Crystal	Symmetry	Case	Method	Remark	Result
Ca₂Pd₃AgAs₄	No. 115	-	LDA	-	electronic density of states near the Fermi level (within about 0.4 eV) 0.364 states/eV per atom
ZrNb₂C₂	No. 71	(100) surface plane, film thickness 6.4 Å	PBEsol	-	WF 3.4 eV
ScNiF₅	No. 15	neutral helium in an interstitial position, periodic cell with 28 atoms	HSE03	not the ground state	computed largest energy gap near the Fermi level 5.715 eV; computed ε(lowest unoccupied) − ε(highest occupied) 5.715 eV; net spin magnetic moment per cell 8 Bohr magnetons; maximum local spin moment 1.799 Bohr magnetons
Ba₄PdCuZn₂	No. 187	(11-20) surface plane, film thickness 11.2 Å	r²SCAN+rVV10	-	electronic density of states near the Fermi level (within about 0.2 eV) 0.858 states/eV per atom
CdSn₂Te₃	No. 139	neutral missing cadmium atom, pure-element reservoirs, 30-atom supercell	r²SCAN	-	energy of formation 0.6 eV
Rb₅Au₃O₂	No. 55	-	HISS	-	computed smallest direct gap 2.354 eV
KLi₂LuSb₂	No. 164	(11-20) surface plane, film thickness 11.5 Å	HSE06	-	ionization potential 3.9 eV
GdCuO₂	No. 194	zirconium incorporated on the gadolinium sublattice, substituted fraction x = 1/8	PBEsol	-	unit-cell edge length a 3.571 Å; length of lattice vector c 11.17 Å; avg. dopant–NN distance (6 neighbors) 2.156 Å; relative variation of the volume per atom -1.756 %
FeIr₂	No. 164	(11-20) surface plane, film thickness 5.3 Å	r²SCAN	-	mean nearest-neighbour distance 2.483 Å; slab thickness d between the centres of the outermost atoms 4.057 Å; minimum nearest-neighbour distance 2.443 Å
NbTi₂Si₂C₅	No. 156	nitrogen incorporated on the carbon sublattice (next to 3 Si and 1 Ti), substituted fraction x = 1/15	r²SCAN	-	substitution energy -1.1 eV
KPF₆	No. 148	(11-20) surface plane, film thickness 14.6 Å	r²SCAN	-	mean nearest-neighbour distance 1.765 Å; slab thickness d between the centres of the outermost atoms 13.24 Å; minimum nearest-neighbour distance 1.600 Å
La4Y4Sc	I4/mmm	-	PET-MAD-S 1.6 (machine-learned potential)	-	C44 18.81 GPa; ν_VRH 0.354; aggregate compressional wave velocity V_P 2.999 km s⁻¹; transverse acoustic velocity v_T in polycrystalline form 1.425 km s⁻¹; Debye temperature derived from elastic moduli 147.2 K